Task: estimate the r2SCAN+rVV10 result for MoF6 adsorbed on bare Ta(110) (1.23 nm² cell) (remark: the adsorbed molecule has a nearly broken bond).
Answer: nearest-neighbor distance from the molecule's F to surface Ta 2.06 Å, maximum Mo-F bond elongation upon adsorption 21 % and net Bader charge of the adsorbed molecule -1.69 e